According to WC, AlAu₂Ti [P4/mmm, #123] (remark: doubtful: it includes the strain energy of another functional's geometry) has a formation energy of -0.45 eV/atom.

At the AM05 level, H₄MgRb₂ [I4/mmm, #139] shows a formation energy of -0.30 eV/atom.

At the r²SCAN level, Al₄CuMo₂Ni [Amm2, #38] shows a formation energy of -0.25 eV/atom.

At the GGA-PBEsol level, InScSe₂ [R3̄m, #166] shows a formation energy of -1.18 eV/atom.

At the rev-vdW-DF2 level, Se₄TaV [P2/m, #10] shows a formation energy of -0.76 eV/atom.

At the PET-OMat-S (machine-learned potential) level, CdSe₄TiZn [I4̄, #82] shows a formation energy of -0.73 eV/atom.

At the SevenNet-0 (machine-learned potential) level, AuPd₂V [P4/mmm, #123] shows a formation energy of -0.21 eV/atom.

According to r²SCAN, CdClSbSe₂ [C2/m, #12] has a formation energy of -0.69 eV/atom.